Simulation summary

Calculations on a Cl atom (bonded to Ge; accepting an H bond from O; one of 3 alike) of intact adsorbed GeCl4 on amorphous HfO2 surface with OH at an areal density of 6.7 nm⁻² (surface coverage 0.84 nm⁻²) with r2SCAN+rVV10 (remark: one small patch, and a learned potential made the glass; at best metastable, as a reacted form is lower) yield a d(Cl–Ge) of 2.28 Å, a H···A distance as acceptor A in O–H···A of 2.21 Å and a vertical position with respect to the top non-H surface atom prior to adsorption of 0.4 Å.